Simulation summary

At the DFT-HSE06 level, orthorhombic BiO3Sc in Pnma shows a calculated band gap of 4.08 eV.